DFT results

[non-SCC DFTB+LJ (tight binding)] 2H-MoS2, pressure: 2 GPa (remark: doubtful: it includes the strain energy of another functional's geometry): enthalpy relative to the octahedral (1T) structure = -326.6 meV/atom